DFT results

Q³ α-cristobalite SiO2(101) surface (4.9 SiOH nm⁻²), band of the Si-O stretch of OH bonded to Si (mixed with the motion of the slab's own bonds; one mode per cell) at the reacting site after the step O-Hf(OMe)3* + H2S → O-Hf(OMe)2(SH)* + MeOH (earlier: Hf(OMe)4 monomer binds at O-H and loses OMe as MeOH), 1.6 nm² per periodic cell | r2SCAN+rVV10 (remark: the product may have lower forms) | mean length of the stretching bonds 1.628 Å | Cartesian force constant between the bond's two atoms (along the bond) 25.8 eV/Å² | share of the named motion in the band 76 %
bare Mo(110), band of the antisymmetric C-H stretch of CH2 bonded to C and Zn (mixed with the antisymmetric C-H stretch of CH3 bonded to C; one mode per cell) at the reacting site after the step ZnEt2 → ZnEt* + Et*, 1.1 nm² cell | GGA-PBEsol (remark: the product may have lower forms) | mean length of the stretching bonds 1.106 Å
bare beta-Si3N4 (0001), band of the symmetric C-H stretch of CH3 bonded to Si (one mode per cell) at the reacting site after the step SiMe3(NMe2) → SiMe3* + NMe2*, 1.5 nm² per periodic cell | rev-vdW-DF2 (remark: the product may have lower forms) | mean length of the stretching bonds 1.103 Å
otherwise hydrogen-terminated Si(110) surface, band of the Si-H stretch of SiH bonded to three Si (4 modes per cell) beside the reacting site before the step SiCl4(g) → SiCl3* + Cl* (at two bonded surface atoms (bare Si and bare Si)), 1.3 nm² per periodic cell | rev-vdW-DF2 | mean length of the stretching bonds 1.508 Å
amorphous HfO2 with 6.7 OH per nm², band of the Hf-O stretch of OH bonded to two Hf (mixed with the Hf-Cl stretch of Cl bonded to Hf; the lower in wavenumber of 2 such; one mode per cell) at the reacting site after the step O-HfCl3* + H2O → O-HfCl2(OH)* + HCl (earlier: HfCl4 binds at O-H and loses Cl as HCl), 1.2 nm² cell | rev-vdW-DF2 (remark: one small patch, and a learned potential made the glass; the product may have lower forms) | mean length of the stretching bonds 2.268 Å